Si-site Sn at the coincidence heterointerface of CoSi2(111) (Si termination) with Si3N4(0001) (β phase), one solute atom per 0.49 nm², matched at 4:1 surface cells, rotated by 0°, Si3N4 strained by -1.2% and -1.2% / r2SCAN meta-GGA (remark: this method missed its lab check; an idealized interface, with no sites tried inside the Si3N4; depends on the coverage, as the cell is narrow; the fracture surfaces are metastable; includes a transfer of charge that parted faces wouldn't have) / ΔW_sep per solute atom (Rice-Wang), solute on the Si3N4 fracture surface, negative for embrittlement: -0.79 eV / areal change in work of separation caused by the solute (negative if embrittling), solute on the Si3N4 fracture surface: -0.26 J m⁻²
HfZrO4 (space group Cmmm), Pd on Zr's site / HSE06 hybrid DFT (remark: a further charge may be stable) / highest stable defect charge state: 0.00 e / lowest thermodynamically stable charge state: -4 e
amorphous oxide of In and Zn in the atomic ratio 2:1, In atom (bonded to 5 O; 3.56 Å from the defect) at an O vacancy holding two H (charge +2; as one H on metal and a hydroxyl; the missing O was bonded to 3 In and 1 Zn; nearest metals In at 2.1 Å, In at 2.1 Å, In at 2.6 Å, Zn at 2.9 Å and In at 3.2 Å) / HSE06 on r²SCAN geometries (remark: such values missed their lab check, which had only other elements; a learned potential made the glass) / ¹¹⁵In NMR quadrupolar coupling parameter C_Q: 270 MHz
reaction C2H4* → 2 CH2* on Al-terminated D023-ZrAl3(110) / harmonic transition-state theory on optB88-vdW//rev-vdW-DF2 (remark: the same calculation in rev-vdW-DF2 missed its lab check on barriers) / log10(kf/s⁻¹) at 200 °C: -4.2 / log10(kf/s⁻¹) at 300 °C: -1.1 / log10(kf/s⁻¹) at 400 °C: 1.1 / base-10 logarithm of the per-site reverse rate constant in s⁻¹ at 300 °C and unit coverages: -7.1 / base-10 logarithm of the reactive sticking coefficient at 300 °C: -8.6
fluorinated (-111)-oriented slab of monoclinic HfO2 with 18.3 × 10¹⁴ fluorine atoms per cm², ligand transfer F* + Al(CH3)3 → CH3* + AlF(CH3)2, which hands CH3 to a top Hf atom (originally bonded to 5 F and 3 O; already with 1 CH3 in place of as many F), 1.31 nm² cell / HSE06-D3(BJ)//r²SCAN+rVV10 (remark: not checked against measurements; a surface atom is also pulled from its site; the product has a lower form; the starting surface has a lower form; the surface is metastable, as it has a lower form) / reaction energy from the separated reactants to the separated products: 0.75 eV / desorption energy (E_des) of the gas-phase product: 2.47 eV
wurtzite gallium nitride, substitutional Pd on the Ga site, charge +1, spin 1, about C3v symmetry / HSE06 hybrid DFT / total spin population on the Ga atoms: 0.04 electrons / total spin population on the N atoms: 1.16 electrons / total spin population on the Pd atoms: 0.80 electrons
the reaction Mo(CH2CHCH2)Cp(CO)2* → Mo(CH2CHCH2)(CO)2* + (Cp)* on Mo(111) / r²SCAN+rVV10//rev-vdW-DF2 (remark: this method puts whole depositions too far uphill) / reaction energy for separately adsorbed reactants and products: -1.05 eV
lone Al adatom on an Bi-doped Al(111) surface (1/4 of top-layer sites substituted) / r²SCAN+rVV10 (remark: this method missed its lab check on metal adatoms; the added element's arrangement is assumed; one such structure, met by chance) / Ead from the free atom, after surface incorporation or rearrangement: -4.032 eV
bare Rh(111), surface Rh atom (bonded to H and 9 Rh, and to C of the adsorbate; 0.2 Å above the adsorbate-free surface's top heavy atom) beside the adsorbed product of the step OMe* → H2C=O* + H* (earlier: OMe is adsorbed alone), coverage 1.01 per nm² / r²SCAN ΔSCF on r²SCAN+rVV10 geometries (remark: the product may have lower forms) / BE(Rh 3d5/2) relative to the Fermi edge with single-line experimental calibration: 307.08 eV / ΔBE(Rh 3d5/2) vs. the substrate peak: -0.14 eV / Rh 3d5/2 initial-state shift vs. the substrate line: -0.45 eV / final-state relaxation term in BE(Rh 3d5/2) − BE(substrate Rh 3d5/2): 0.31 eV
initially bare CoSi2(111), ending in a Si-Co-Si trilayer, after adsorbing 12.8 O per nm², removal of one surface atom as CoO(g), 1.10 nm² cell / RPBE//r²SCAN+rVV10 (remark: not checked against measurements; a rebuilt layer, which a real surface needn't reach; an upper bound) / removal energy at the easiest site found, with any ligands taken from the surface: 8.18 eV
a-Al2O3/β-Ga2O3(-201), O vacancy (charge +2; 4.4 Å into the amorphous Al2O3 from the interface; nearest its centre are Al at 2.1 Å, Al at 2.2 Å and Al at 2.2 Å) in a stack / PBEsol on HSE06 geometries (remark: atoms' shifts narrowly missed their lab check; one small model of the interface; the glass has partly ordered) / change in initial-state Al 2p binding energy caused by the defect at one atom 2.1 Å from its centre: 1.56 eV / initial-state Al 2p BE shift due to the defect for the atom with the lower of 2 distinct values 2.2 Å from its center: 0.99 eV / initial-state Al 2p core-level shift (CLS) in binding energy due to the defect for a single atom at 2.2 Å from its centre (higher in value of 2 inequivalent sites there): 1.15 eV / change in initial-state O 1s binding energy caused by the defect at one atom 2.2 Å from its centre: 2.16 eV / change in initial-state O 1s binding energy caused by the defect at one atom 2.3 Å from its centre: 1.55 eV / change in initial-state O 1s binding energy caused by the defect at one atom 2.4 Å from its centre: 0.97 eV
Si(100)-(2×1), with one F on each dimer atom, surface F atom (bonded to Si, and to Zr of the adsorbate; 0.1 Å above the adsorbate-free surface's top heavy atom) beside intact adsorbed Zr(NMe2)4, coverage 0.85 per nm² / HSE06 ΔSCF on r²SCAN+rVV10 geometries (remark: its lab check passed, but had no case like this; at best metastable, as a reacted form is lower) / F 1s BE (vs. E_vac of the adsorbate-free surface, one-point calibration to experiment): 690.49 eV
Ti2AlN (space group P63/mmc, hexagonal), substitutional Na on the Al site / PBEsol on r²SCAN geometries (remark: not checked against measurements) / dissolution energy of Na with elemental bulk Na and Al as reference states: 3.06 eV
Ga7AlAs8 (space group F-43m), C on Ga's site, an ordered alloy, on the 4a site with 4 As neighbours at a mean 2.46 Å / DD-RSH-CAM / minimum C–As interatomic distance in charge state +1: 2.10 angstrom / off-center distance of the C dopant, charge state +1: 0.01 angstrom / minimum C–As interatomic distance in charge state 0: 2.12 angstrom / off-center distance of the C dopant, charge state 0: 0.02 angstrom / minimum C–As interatomic distance in charge state -1: 1.98 angstrom / off-center distance of the C dopant, charge state -1: 1.12 angstrom
amorphous oxide of In and Ga in the atomic ratio 1:5, O atom (bonded to 1 In and 2 Ga at 1.83 to 2.13 Å), defect-free, quenched sample 5 / r²SCAN with semicore states (remark: such values missed their lab check; a learned potential made the glass) / ¹⁷O quadrupole coupling C_Q (eQV_zz/h): 5.09 MHz
amorphous oxide of In and Zn in the atomic ratio 1:3, O atom (bonded to 3 In and 1 Zn at 2.08 to 2.35 Å), defect-free, quenched sample 5 / r²SCAN with semicore states (remark: such values missed their lab check; a learned potential made the glass) / ¹⁷O quadrupole coupling C_Q (eQV_zz/h): 2.08 MHz
wurtzite beryllium oxide (space group P63mc, hexagonal), vacancy–F defect pair (Vac_O–F_O), in its lowest form at each charge / DD-r²SCAN (remark: not checked against measurements) / relaxation volume for q = -1, EF at the VBM: 4.4 Å^3 / relaxation volume in charge state -1 with the Fermi level at the conduction band minimum: -3.7 Å^3 / strain derivative of the defect formation energy, dE_f/dε, for biaxial tension in the (001) plane, q = -1, EF at the VBM: 44 meV/% / minimum ∂E_form/∂ε over orientations, uniaxial tension along [100] with lateral relaxation, charge state -1, Fermi level at Ev: 16 meV/% / strain coefficient of the formation energy (tension positive) for uniaxial loading along [100] with free lateral relaxation, most positive over orientations, charge -1, Fermi level at EV: 17 meV/%
greenockite (cadmium sulphide), substitutional Bi on the Cd site, in the growth that favours it most, with chemical potentials relative to the elements of 0 eV for Bi and -0.81 eV for Cd / r²SCAN+rVV10 with HSE06 band edges (remark: an unsure finite-size correction; not checked against measurements) / energy of formation for net charge +3 with the electron chemical potential at the VBM: 0.16 eV
A-type lanthana, Zr–N defect pair (Zr_La–N_O), charge +1, spin 1/2, on the O site with 6 La at a mean 2.73 Å, about C1 symmetry / r²SCAN on HSE06 geometries (remark: this charge is never the stable one) / total spin population on the La atoms: 0.05 electrons / total spin population on the N atoms: 0.84 electrons / total spin population on the O atoms: 0.13 electrons / total spin population on the Zr atoms: -0.01 electrons
wurtzite aluminum nitride, vacancy–Zn defect pair (Vac_N–Zn_Al), charge +1, spin 1/2, about Cs symmetry, nucleus: Al with 3 N at 1.84 to 1.85 Å, with the most spin, mean of 2 alike / HSE06 hybrid DFT (remark: the isotropic part lacks core polarization) / ²⁷Al principal hyperfine constant Aii (smallest in magnitude): 57.2 MHz / intermediate-magnitude principal value of the ²⁷Al hyperfine tensor: 57.5 MHz / largest-magnitude principal value of the ²⁷Al hyperfine tensor: 99.2 MHz
protolytic ligand substitution of RuCl4(g) with CH3CH(CH3)OH(g) that produces Ru(CH3CH(CH3)O)Cl3(g) and releases HCl(g) / ωB97M-V//ωB97X-D3(BJ) / Eckart transmission coefficient for the highest-energy transition state at 100 °C: 1 / Eckart transmission coefficient for the highest-energy transition state at 200 °C: 1 / Eckart transmission coefficient for the highest-energy transition state at 300 °C: 1 / Eckart transmission coefficient for the highest-energy transition state at 400 °C: 1
the reaction MoBr4* + SiH3* → MoBr3* + SiH3Br* on Mo/Si-terminated tetragonal MoSi2(110) / RPBE//rev-vdW-DF2 / energy barrier measured from the isolated adsorbed reactants: 0.70 eV
bare Ir(111), ordered monolayer of the thiol C6H6S (R-SH → RS* + ½ H2, R = phenyl), 5.24 molecules per nm², 2 per cell / rev-vdW-DF2 (remark: not checked against measurements; a thicker slab probably binds a little more strongly) / monolayer formation energy per molecule from the uncoated substrate and the vapor (negative values favorable): -1.59 eV / ΔE_rxn per unit area (vs uncoated surface + gas, negative if exothermic): -8.3 eV/nm²
single Sb adatom on 4H-SiC(0001), with one H on each top Si atom / DFT (PBEsol) (remark: the same calculation in r2SCAN+rVV10 missed its lab check on barriers; it may desorb before it hops; it has partly or wholly broken a bond of the surface) / hopping barrier along the easiest diffusion direction: 1.877 eV
zinc in place of an zirconium atom in amorphous Ni50Zr50, mean over sites / RPBE on r²SCAN geometries (remark: the same calculation in r2SCAN missed its lab check; a learned potential made the glass; only 1 site gave a value; sites were chosen for an easy hop of the host's atom) / ΔEa vs Zr self-diffusion, vacancy hop (barrier difference − binding): 0.26 eV
the reaction Si3H8* → SiH3SiH2* + SiH3* on Co/Si-terminated CoSi(100) precovered with 3.4 CO per nm², 1.17 nm² cell / rev-vdW-DF2 (remark: this method missed its lab check on clean surfaces' barriers; it may split as it lands; the barrier may be too low, as DFT didn't follow the whole path) / barrier height from the adsorbed reactant to the transition state: 0.57 eV
a Ga dangling bond (backed by three N) near the interface of SiO2 on the polar faces of Al0.25Ga0.75N, 0.6 Å into the Al0.25Ga0.75N from interface 1, the metal face, (0001), of Al0.25Ga0.75N against SiO2, total charge 0, reaction: among the atoms of Ga-H + H2O, a step that breaks Ga-H, Ga-O and O-H and forms Al-O, Ga-O and H-H / r²SCAN + harmonic transition-state theory (remark: one path at one site in one model; a more direct path may be much lower; may include a change elsewhere in the stack; only H's modes are counted; no tunnelling; not checked against measurements) / deuterium kinetic isotope effect (kH/kD) on the forward rate constant at 125 °C: 3.0 / deuterium kinetic isotope effect (kH/kD) on the forward rate constant at 400 °C: 2.1 / kH/kD for the reverse reaction at 125 °C: 1.8 / kH/kD for the reverse reaction at 400 °C: 1.8
reaction Ni(acac)* → Ni* + acac* on Ni/Si-terminated NiSi(010) (axes b < a < c), acac: acetylacetonate / harmonic transition-state theory on RPBE//rev-vdW-DF2 (remark: the surface itself rearranges; no saddle was found on the path) / log10(kf/s⁻¹) at 200 °C: 8.0 / log10(kf/s⁻¹) at 300 °C: 9.2 / log10(kf/s⁻¹) at 400 °C: 10.0 / base-10 logarithm of the per-site reverse rate constant in s⁻¹ at 300 °C and unit coverages: -2.3
α-Al2O3 (space group R-3c), C on O's site next to interstitial Cu, charge 0, spin 1/2, about C1 symmetry, nucleus: Al with 5 O at 1.84 to 2.12 Å, 1 C at 1.93 Å and 1 Cu at 2.21 Å, 2.21 Å from the atom with the most spin / DD-PBE0 on HSE06 geometries / e²qQ/h of ²⁷Al: -17.1 MHz / local spin population from Voronoi analysis: 0.010 electrons
beta-silicon nitride (space group P63/m, hexagonal), H–Ge defect pair (H_i–Ge_Si), net spin 0 μB at charge +1 and 1 μB at charge 0 / r2SCAN meta-GGA (remark: it has rearranged away from the named sites; one charge is never the lowest (negative U); such values missed their lab check) / lattice relaxation energy in charge state +1, starting from the relaxed structure of charge state 0: 2.99 eV
gas-phase reaction Mo(MeCp)(CO)(NO) + C6H5OH → MoH(OC6H5)(MeCp)(CO)(NO), second reactant: a molecular model of a phenolic hydroxyl; surface modeled: an oxidised carbon mask, or a resist / PW6B95-D3(BJ)//ωB97X-D3(BJ) (remark: not checked against measurements; the path may end in a higher isomer of the product) / molar reaction enthalpy ΔrH at T = 298 K: -102.9 kJ mol⁻¹
amorphous mixed oxide of indium, gallium and zinc in the atomic proportions 2:1:1, O atom (bonded to 3 In and 1 Zn; 2.71 Å from the defect) at an O vacancy with one H 2.3 Å away (charge -1; as H on metal; the missing O was bonded to 1 In, 1 Ga and 1 Zn; the metals nearest to the vacant site are Ga at 1.6 Å, In at 1.8 Å, Zn at 2.6 Å, Zn at 2.9 Å and Ga at 3.4 Å) / LAK on r²SCAN geometries (remark: such values missed their lab check; a learned potential made the glass; metals trap two of the electrons, and in HSE06 such forms are almost never as stable as charge +1) / ¹⁷O quadrupole coupling C_Q (eQV_zz/h): 1.09 MHz